DFT results

With GGA-PBEsol, we obtain for the band of the symmetric Si-C stretch of CH3 bonded to Si (mixed with the symmetric Si-O stretch of O bonded to two Si; one mode per cell) at the reacting site before the step O-SiMe3* + BCl3 → O-BCl2* + SiMe3Cl (earlier: SiMe3(NMe2) binds at O-H and loses NMe2 as HNMe2) on (101) surface of α-cristobalite SiO$_2$ with 4.9 Q³ silanols/nm² (A$_{cell}$ = 1.6 nm²) an average bond length for the stretching mode of 1.864 Å.